Compound, Symmetry, Method, K/μ, Longitudinal wave speed cL [km/s], Transverse elastic wave velocity vt [km/s], Mean sound speed [km/s], Debye temp. [K], "κL,min [W/(m K)]"
Na7Al(CO3)2(HCO3)2F4, P-1, r²SCAN, 1.96, 5.91, 3.26, 3.63, 490, 1.4
ZnCuLaP₂, #156, r²SCAN, 2.25, 5.03, 2.66, 2.97, 329, 0.80